[PBE] Ti2NbVSi8 (C222, No. 21): average DOS within approximately ±0.4 eV of the Fermi level = 0.329 states/eV per atom
[PBE] GeZr2O6 (C222, No. 21) (remark: doubtful): harmonic mean of the directional hole effective masses = 3.269 m0
[SevenNet-0 (machine-learned potential)] Ta2RuIrO8 (Cmmm, No. 65): bulk modulus K = 226 GPa
[PBE] Hf2TaS2Se4, sheet, +1.5% biaxial strain in its plane: electron work function = 5.04 eV
[r2SCAN] Pb2RuZrO6 (I4/m, No. 87): magnetization M = 0.20 Bohr magnetons per atom
[LDA] L21 MnNi2Si: average DOS within approximately ±0.2 eV of the Fermi level = 0.651 states/eV per atom, average vF = 4.040 10⁵ m/s, spin polarization near the Fermi level = -30.66 %, highest spin magnetic moment among all atomic sites = 3.385 μ_B
[PBEsol] AgAlSeS (I2_12_12_1, No. 24), (001) in-plane biaxial strain of -3%, no out-of-plane cell relaxation: E_strained − E_unstrained = 20.59 meV/atom, ⟨σ∥⟩ (tension positive) = -5.088 GPa
[LDA] CuAu-ordered GaAlAs2 (P-4m2, No. 115), +1% uniaxial deformation along [001]: computed energy band gap = 0.98 eV
[r2SCAN] BN (F-43m), at 3 GPa: a = 3.604 Å, ρ = 3.521 g/cm3, average nearest-neighbor distance = 1.561 Å [experiment: BN (cubic (borazon), F-43m) at ambient pressure: density 3.45 g/cm³ (single crystal); BN (cubic, F-43m) at ambient pressure: a = 3.62 Å]
[PW91] LuPdGe (P6_3mc, No. 186) (remark: without LO-TO splitting): ω_max(Γ) = 199 cm^-1
[PBEsol] Au4NiAgSn6 (P3m1, No. 156): computed energy band gap = 0.00 eV
[LDA] Zn4P3 (R-3m, No. 166): average DOS within approximately ±0.2 eV of the Fermi level = 0.479 states/eV per atom, C11 = 105.8 GPa, C12 = 80.01 GPa, C13 = 77.06 GPa, C33 = 115.5 GPa, C44 = 27.99 GPa
[PBEsol] Na2KTlF6 (Fm-3m, No. 225): mean atomic volume = 19.3 Å³ per atom
[rSCAN] hexagonal La2O2S (P-3m1), +1.5% biaxial strain in the (0001) plane: computed lowest direct bandgap = 3.846 eV
[r2SCAN] tetragonal GeO2, biaxially strained by +1.6% in the (001) plane (remark: without LO-TO splitting): ω_max(Γ) = 826 cm^-1 [experiment: unstrained GeO2 (rutile, P42/mnm): highest zone-centre phonon 870 cm⁻¹ (single crystal, B2g, Raman)]
[PBE] TaMoS4, sheet: average DOS within approximately ±0.2 eV of the Fermi level = 0.437 states/eV per atom